Simulation summary

Crystal	System	Functional	Remark	Result
bare Mo(110)	band of the skeletal bend at O bonded to C and two Mo (mixed with the Mo-O stretch of O bonded to C and two Mo; one mode per cell) at the reacting site after the step OMe* → H2C=O* + H* (earlier: OMe is adsorbed alone), 1.1 nm² cell	rev-vdW-DF2	not checked against measurements; the product may have lower forms	infrared intensity (per cell, field normal to the surface) 0.8 km/mol
α-cristobalite SiO2(101) with 4.9 single silanols per nm²	band of the Si-O stretch of OH bonded to Si (mixed with the bend of OH bonded to Si; motion of the slab's own bonds; 6 modes per cell) at the reacting site before the step O-H* + SiMe3(NC4H8) → O-SiMe2(NC4H8)* + CH4, 1.6 nm² cell	rev-vdW-DF2	not checked against measurements	infrared intensity (per cell, field normal to the surface) 400 km/mol
bare Si(100), with buckled dimers (p(2×2))	band of the symmetric N-C stretch of CH3 bonded to N (mixed with the rock of CH3 bonded to N; the higher in wavenumber of 2 such; 2 modes per cell) at the reacting site after the step HfCp(NMe2)3 → Hf(C5H5)(NMe2)2* + NMe2*, 1.2 nm² cell	rev-vdW-DF2	not checked against measurements; the product may have lower forms	infrared intensity (per cell, field normal to the surface) 34 km/mol
hydroxylated monoclinic HfO2(-111) slab carrying 2.3 bridging and 2.3 terminal OH groups per square nanometer	band of the symmetric In-C stretch of CH3 bonded to In (one mode per cell) at the reacting site after the step O-H* + InMe3 → O-InMe2* + CH4, 1.3 nm² per periodic cell	PBEsol	not checked against measurements; another conformer than in r2SCAN+rVV10; noisy force constants; the product may have lower forms; rough, from few k-points	infrared intensity (per cell, summed over both in-plane directions) 66 km/mol
Co(0001) (clean)	band of the antisymmetric C-H stretch of CH2 bonded to C and S (mixed with the antisymmetric C-H stretch of CH3 bonded to C; one mode per cell) at the reacting site after the step EtSH → SEt* + H* (EtSH dissociates at a bond to H), 0.8 nm² per periodic cell	r2SCAN+rVV10	not checked against measurements; the product may have lower forms	infrared intensity (per cell, field normal to the surface) 0.3 km/mol
bare Ru(0001)	band of the rock of CH3 bonded to C (mixed with the skeletal bend at CH bonded to two C and O; the 4th highest in wavenumber of 4 such; one mode per cell) at the reacting site after the step AlMe2(OiPr) → AlMe(OiPr)* + Me*, 1.0 nm² cell	PBEsol	not checked against measurements; the product may have lower forms	infrared intensity (per cell, field normal to the surface) 0.2 km/mol
amorphous InGaZnO4 with 6.9 OH/nm²	band of the rock of CH3 bonded to C (mixed with the rock of CH2 bonded to C and N; the higher in wavenumber of 2 such; one mode per cell) at the reacting site before the step O-H* + O-SiH2(NEt2)* → (O)2SiH2* + HNEt2 (earlier: SiH2(NEt2)2 binds at O-H and loses NEt2 as HNEt2), 1.2 nm² per periodic cell	PBEsol	not checked against measurements; one small patch, and a learned potential made the glass	infrared intensity (per cell, field normal to the surface) 1.1 km/mol
(2×1)-reconstructed Si0.25Ge0.75(001) surface terminated with hydrogen except at the reaction site	band of the symmetric Si-B stretch of BH2 bonded to two Si (one mode per cell) at the reacting site after the step B2H6(g) → BH3* + BH3(g) (at the two atoms of one dimer (bare Si and bare Si)), 2.5 nm² per periodic cell	rev-vdW-DF2	not checked against measurements; the product may have lower forms	infrared intensity (per cell, field normal to the surface) 0.3 km/mol
amorphous Al2O3 with 7.2 OH/nm²	band of the Al-O stretch of OH bonded to Al (one mode per cell) at the reacting site after the step O-H* + HfCl4 → O-HfCl3* + HCl, 1.1 nm² per periodic cell	rev-vdW-DF2	not checked against measurements; one small patch, and a learned potential made the glass; other bonds also changed, which the equation doesn't show; the product may have lower forms	infrared intensity (per cell, field normal to the surface) 6.5 km/mol
(0001)-oriented β-Si3N4 with 6.0 NH2 and 6.0 NH surface species per nm²	band of the antisymmetric C-H stretch of CH2 bonded to C and N (mixed with the C-H stretch of CH3 bonded to N; 2 modes per cell) at the reacting site after the step N-Hf(NH2)(NEtMe)2* + NH3 → N-Hf(NH2)2(NEtMe)* + HNEtMe (earlier: Hf(NEtMe)4 binds at N-H and loses NEtMe as HNEtMe, then NH3 replaces the grafted group's NEtMe with NH2, releasing HNEtMe), 1.5 nm² per periodic cell	PBEsol	not checked against measurements; the product may have lower forms; rough, from few k-points	infrared intensity (per cell, summed over both in-plane directions) 370 km/mol
θ_O = 0.5 ML on W(110), threefold hollow sites, (2×1)	band of the rock of CH3 bonded to Si (mixed with the antisymmetric Si-C stretch of CH3 bonded to Si; the 3rd highest in wavenumber of 3 such; 3 modes per cell) at the reacting site after the step SiMe3(NMe2) → SiMe3* + NMe2*, 1.1 nm² per periodic cell	rev-vdW-DF2	not checked against measurements; the product may have lower forms	infrared intensity (per cell, field normal to the surface) 0.9 km/mol
adsorbate-free hexagonal La2O3(0001)	band of the antisymmetric deformation of CH3 bonded to N (mixed with the umbrella of CH3 bonded to N; 4 modes per cell) at the reacting site after the step SiMe3(NMe2) → SiMe3* + NMe2*, 1.2 nm² per periodic cell	r2SCAN+rVV10	not checked against measurements; the product may have lower forms	infrared intensity (per cell, field normal to the surface) 0.9 km/mol
clean Ge(001)-(2×1) surface	band of the bend of GeH bonded to B and two Ge (mixed with the Ge-B stretch of BH2 bonded to two Ge; skeletal bend at GeH bonded to B and two Ge; the lower in wavenumber of 2 such; one mode per cell) at the reacting site after the step BH3(g) → BH2* + H* (at the two atoms of one dimer (bare Ge and bare Ge)), 2.6 nm² per periodic cell	rev-vdW-DF2	not checked against measurements; other bonds also changed, which the equation doesn't show; the product may have lower forms	infrared intensity (per cell, field normal to the surface) 0.3 km/mol
(10-10) face of AlN whose topmost Al atoms each carry one OH and whose topmost N atoms each carry one H	band of the O-H stretch of hydrogen-bonded OH bonded to Al and Hf (one mode per cell) at the reacting site after the step O-H* + Hf(NMe2)4 → O-Hf(NMe2)3* + HNMe2, 0.9 nm² per periodic cell	rev-vdW-DF2	not checked against measurements; the product may have lower forms	infrared intensity (per cell, field normal to the surface) 0.1 km/mol
4H-SiC(0001) with one Si–H bond at every outermost Si atom	band of the rock of CH3 bonded to N (mixed with the antisymmetric N-C stretch of CH3 bonded to N; the 2nd highest in wavenumber of 3 such; 4 modes per cell) at the reacting site after the step Si-H* + Hf(NMe2)4 → Si-Hf(NMe2)3* + HNMe2, 1.0 nm² per periodic cell	r2SCAN+rVV10	not checked against measurements; the product may have lower forms	infrared intensity (per cell, field normal to the surface) 8.8 km/mol
Al(111) (clean)	band of the antisymmetric N-C stretch of CH3 bonded to N (mixed with the rock of CH3 bonded to N; the lower in wavenumber of 2 such; one mode per cell) at the reacting site after the step Hf(NMe2)4 → Hf(NMe2)3* + NMe2*, 1.1 nm² per periodic cell	rev-vdW-DF2	not checked against measurements; the product may have lower forms	infrared intensity (per cell, field normal to the surface) 0.0 km/mol